Calculated properties

At the DFT (r2SCAN) level, BaIn2Al2 (space group P4/nmm) shows a resistivity times mean free path along worst axis of 104 ×10⁻¹⁶ Ω m².
According to DFT (r2SCAN), Mn2Zn5 (space group C2/c) has a resistivity times mean free path along worst axis of 24.5 ×10⁻¹⁶ Ω m².
At the DFT (r2SCAN) level, NbRuPtZn (space group I-4m2) shows a resistivity times mean free path along worst axis of 34.0 ×10⁻¹⁶ Ω m².
According to r2SCAN+rVV10, CaLaBi (space group I4/mmm) has a resistivity times mean free path along worst axis of 287 ×10⁻¹⁶ Ω m² and a spin polarisation of current of 23 %.
At the DFT (r2SCAN) level, La2Cu7Al12 (space group P-3) shows a resistivity times mean free path along worst axis of 26.8 ×10⁻¹⁶ Ω m².
At the DFT (r2SCAN) level, Mg6PtAg5 (space group Cmmm) shows a resistivity times mean free path along worst axis of 11.8 ×10⁻¹⁶ Ω m².
At the DFT (r2SCAN) level, YZn2Al (space group Cmcm) shows a resistivity times mean free path along worst axis of 17.9 ×10⁻¹⁶ Ω m².
According to DFT (r2SCAN), Nd2Co2SiC (space group Immm) has a resistivity times mean free path along worst axis of 58.4 ×10⁻¹⁶ Ω m².
According to DFT (r2SCAN), ScFe2Al4 (space group I4/mmm) has a resistivity times mean free path along worst axis of 33.1 ×10⁻¹⁶ Ω m² and a spin polarisation of current of -5 %.
According to DFT (r2SCAN), Ti2Pd9Au (space group P4/mmm) has a resistivity times mean free path along worst axis of 33.8 ×10⁻¹⁶ Ω m².
At the DFT (r2SCAN) level, Sr2NiCuGa2 (space group Ibam) shows a resistivity times mean free path along worst axis of 36.3 ×10⁻¹⁶ Ω m².
According to r2SCAN+rVV10, SrSb2 (space group Cmm2) has a resistivity times mean free path along worst axis of 62.8 ×10⁻¹⁶ Ω m².